Simulation summary

Formula  Space group  System  Functional  Remark  Highest phonon wavenumber at q = 0 (without LO–TO splitting) [1/cm]  measured
Ca2La4Pb2ON  I4/mmm  -  r2SCAN meta-GGA  without LO-TO splitting  333  -
In3PAsSb  Cm  -  r2SCAN meta-GGA  without LO-TO splitting  305  -
Zr3MoCu2  P4/mmm  -  GGA-PBEsol  without LO-TO splitting  213  -
MgCd4Se5  I-4m2  -  r2SCAN meta-GGA  without LO-TO splitting  300  -
BaCdOPo  P63mc  biaxially strained by +0.75% in the (10-10) plane  GGA-PBEsol  without LO-TO splitting  480  -
CaGaAlSe2S2  P21  +1.6% biaxial strain in the (010) plane, other dimensions held  r2SCAN meta-GGA  without LO-TO splitting  436  -
Be3Cu5S6Se2  P3m1  -  MACE-MPA-0 (machine-learned potential)  without LO-TO splitting  539  -
rhombohedral Bi  R-3m  -1.5% strain applied along the [1-100] axis  GGA-PBEsol  without LO-TO splitting  99  unstrained Bi (rhombohedral, R-3m): highest zone-centre phonon = 90 cm⁻¹ (single crystal, 300 K, Raman scattering)
CuAl  P6/mmm  -  MACE-MPA-0 (machine-learned potential)  without LO-TO splitting  326  -
Pb4SnTe5  I4/mmm  -  GGA-PBEsol  without LO-TO splitting  113  -
Hf2AgCu  P4mm  -  PET-MAD-S 1.6 (machine-learned potential)  without LO-TO splitting  165  -
SrCaZr2N4  P4mm  -  r²SCAN+D3(BJ)-ATM  without LO-TO splitting  754  -
AlGa2NAs2  Imm2  +2.25% strain along the [100] axis, no transverse cell relaxation  GAM  without LO-TO splitting  428  -
In5PAs2Sb2  C2/m  under +2.25% shear between [001] and [010]  GGA-PBEsol  without LO-TO splitting  227  -
NiCu4  I4/m  on the lattice of PdCu4  PET-OMat-S (machine-learned potential)  without LO-TO splitting  196  -
InB2AlN4  I-4  -  HSE06 hybrid DFT  without LO-TO splitting  875  -